Simulation summary

crystal & case & method & remark & result \\
\hline
reaction HfH(NH2)CpCl2* → HfHCpCl2* + NH2* on Hf/N-terminated HfN(100) & - & r2SCAN+rVV10//rev-vdW-DF2 & the same calculation in rev-vdW-DF2 missed its lab check & activation barrier from the adsorbed reactant 0.79 eV \\
amorphous InGaZnO_x (In/Ga/Zn molar ratio 2/3/1) & O atom (bonded to 2 In and 2 Zn; 2.51 Å from the defect) at an O vacancy holding one H (charge +1; as H on metal; the missing O was bonded to 2 Ga and 1 Zn; nearest metals Ga at 1.7 Å, Ga at 1.7 Å, Zn at 2.6 Å, Ga at 3.5 Å and Zn at 3.5 Å) & r²SCAN & such values missed their lab check; a learned potential made the glass; includes a lasting rearrangement of the glass & quadrupole coupling C_Q of ¹⁷O 2.38 MHz; field-gradient asymmetry η 0.82 \\